{"formula": "trigonal Bi2Ge2Te5", "xc": "HSE06", "computed smallest direct band-gap energy Eg,dir [eV]": 1.09}
{"formula": "YZr4N5", "sg": "R-3m", "xc": "r2SCAN", "K0 [GPa]": 243}